cubic iridium (Ir) (Fm-3m, No. 225), freestanding 1.77 nm thick membrane with (110) surface orientation, made, 13 atomic layers thick, [1-10] transport direction, T = 300 K; RPBE on rescaled r2SCAN geometries (remark: not checked against measurements); width-normalised Sharvin conductance G_Sh/W 33.7 G₀/nm; G_ballistic/A 1.46 ×10¹⁵ S/m²; ratio of ballistic conductance per cross-sectional area to that of the bulk 0.732; σ/σ_bulk in the constant relaxation time approximation with τ = τ_bulk 0.556
cubic platinum (Pt) (Fm-3m, No. 225), freestanding 1.11 nm thick membrane with (110) surface orientation, made, 8 atomic layers thick, [001] transport direction, T = 300 K; PBEsol (remark: not checked against measurements); ballistic Landauer conductance per unit width at μ − E_F = -0.2 eV 23.6 G₀/nm; ballistic Landauer conductance per unit width at μ − E_F = -0.1 eV 25.4 G₀/nm; ballistic Landauer conductance per unit width at μ − E_F = +0.1 eV 20.3 G₀/nm; ballistic Landauer conductance per unit width at μ − E_F = +0.2 eV 16.7 G₀/nm
Nb (Im-3m), free-standing 0.47 nm thick (110) film, 2 atomic layers, 300 K, current along [001]; r2SCAN (remark: not checked against measurements); ballistic Landauer conductance per unit width at μ − E_F = -0.2 eV 12.4 G₀/nm; ballistic Landauer conductance per unit width at μ − E_F = -0.1 eV 12.8 G₀/nm; ballistic Landauer conductance per unit width at μ − E_F = +0.1 eV 11.7 G₀/nm; ballistic Landauer conductance per unit width at μ − E_F = +0.2 eV 11.1 G₀/nm
cubic cobalt disilicide (CoSi2) (Fm-3m, No. 225), freestanding 0.75 nm thick membrane with (110) surface orientation, made, 4 atomic layers thick, [001] transport direction, T = 300 K; PBEsol on rescaled r2SCAN geometries (remark: not checked against measurements); width-normalised Sharvin conductance G_Sh/W 6.51 G₀/nm; G_ballistic/A 0.672 ×10¹⁵ S/m²; ratio of ballistic conductance per cross-sectional area to that of the bulk 0.834; σ/σ_bulk in the constant relaxation time approximation with τ = τ_bulk 0.466